Calculated properties

Formula  Space group  Case  experiment  Theory  Remark  Result
ordered GeS0.4Se0.6  #139  -  -  DFT (r2SCAN)  -  mean atomic volume 21.2 Å3/atom
C14H18Br2At2N2  #2  at 1.5 GPa  -  DFT (PBEsol)  doubtful  electron band mass 4.31 mₑ
MgO  P3m1  on the lattice of ZnO  unstrained MgO (Fm-3m): refractive index = 1.74 (at 589 nm)  DFT (PBEsol)  -  lowest photon energy hν with α ≥ 10 μm⁻¹ 4.304 eV; 589 nm reflectivity 8.146 %; index of refraction n for 589 nm light 1.799; extinction coefficient at 589 nm 0.000; index of refraction n for 193 nm light 2.008; extinction coefficient at 193 nm 0.395
MgHg2S2Se  #107  -  -  hybrid DFT (HSE06)  -  N(E) within ~0.2 eV of E_F 0.128 states/eV per atom
CsHgAlF6  #149  -  -  OFR2  -  formation enthalpy -2.67 eV atom⁻¹
CSe  Pnma  -  -  PBEsol+D3(BJ)  doubtful: it relaxed to a cell whose proportions differ from the given one's by over 8%  hole eff. mass (directional harmonic avg.) 0.792 mₑ
C12H16NiO2S8  #2  at 4 GPa  -  rVV10  without LO-TO splitting  highest Γ-point phonon frequency 3072 cm⁻¹
NiPd8In5  Amm2  -  -  MACE-MPA-0 (machine-learned potential)  -  min. optical phonon freq. at Γ (imag. as negative) 26.11 cm⁻¹
Ti2TaCu6  #191  at 4.5 GPa  -  EAM (force field)  -  mean atomic volume 13.4 Å3/atom
AsSb  Fm-3m  -  -  rev-vdW-DF2  doubtful: the k-mesh, or the interpolation on it, may be too coarse  N(E) within ~0.2 eV of E_F 0.290 states/eV per atom; mean Fermi velocity ⟨v_F⟩ 7.021 10⁵ m/s
GeSi4C4Sn  I-4  -  -  PET-OMat-S (machine-learned potential)  -  C44 149.0 GPa; Poisson's ratio (Hill) 0.191; empirical Vickers hardness estimate 17.95 GPa; isotropic aggregate V_P 8.440 km/s; transverse elastic wave velocity in the polycrystal 5.215 km/s; Debye temperature from elastic constants 721.7 K
Co5NiCu  #107  -  -  DFT (PBEsol)  -  mean atomic volume 10.5 Å3/atom
C6H5I2N  #19  +1% biaxial strain in the (010) plane  -  PBEsol+D3  -  electron band mass 1.72 mₑ
Mn3Ir  #221  -  -  BEEF-vdW  doubtful: the cell is unstable against strain in DFT  B_0 250 GPa
Mg5Sc3  Cmmm  -  -  DFT (PBEsol)  -  formation enthalpy -0.03 eV atom⁻¹
MgS (magnesium sulfide)  #63  -  -  rVV10  -  electron band mass 0.23 mₑ
Mg2AgAuSe4  Cmmm  -  -  MACE-MPA-0 (machine-learned potential)  -  B_0 51 GPa
Sc2FeCo  #123  -  -  MACE-MPA-0 (machine-learned potential)  without LO-TO splitting  highest Γ-point phonon frequency 221 cm⁻¹
RaCr2Bi2  #139  +2% biaxial strain in the (110) plane, other dimensions held  -  DFT (r2SCAN)  -  magnetic moment per atom 0.00 μ_B/atom
ordered Ta3W0.5Mo0.5  #139  -  -  EAM (force field)  -  C44 96.64 GPa; Poisson's ratio (Hill) 0.333; isotropic aggregate V_P 4.378 km/s; transverse elastic wave velocity in the polycrystal 2.190 km/s; Debye temperature from elastic constants 282.6 K
Cu2MnSiS3Se  #8  at 7.5 GPa  -  WC  -  largest local magnetic moment (spin contribution) 4.021 μ_B
C16H15  #2  at 1.5 GPa  -  DD-RSH-CAM  -  calculated direct gap E_g,dir 2.352 eV
C8H10N2O6  P1  -2.4% uniaxial strain along [100]  -  r2SCAN+D3(BJ)  doubtful  electron band mass 5.81 mₑ
Co2PtNi  #38  -3% biaxial strain in the (100) plane  -  DFT (PBEsol)  -  magnetic moment per atom 1.15 μ_B/atom
HfNiSi2  Pmn21  -  -  HISS+SOC  -  calculated E_gap 0.00 eV
Sr2CaGa2P4  P1  +1.5% uniaxial strain along [100]  -  r2SCAN0  -  calculated E_gap 2.66 eV
Ti2PtAl3  #194  -  -  MACE-MPA-0 (machine-learned potential)  without LO-TO splitting  highest Γ-point phonon frequency 434 cm⁻¹
Ba3Sr3Pb2SbGe3  #5  +2% biaxial strain in the (010) plane, other dimensions held  -  WC  -  N(E) within ~0.4 eV of E_F 0.524 states/eV per atom
HfZr3SnO10  #160  -  -  SevenNet-0 (machine-learned potential)  without LO-TO splitting  highest Γ-point phonon frequency 571 cm⁻¹
Eu2O2S  #164  -  -  DFT (PBEsol)  -  formation enthalpy -2.76 eV atom⁻¹
MgLaYAl  #131  -  -  HSE03  -  N(E) within ~0.4 eV of E_F 0.657 states/eV per atom
Y2IrPd3  #166  at 8 GPa  -  r2SCAN+SOC  -  mean atomic volume 17.5 Å3/atom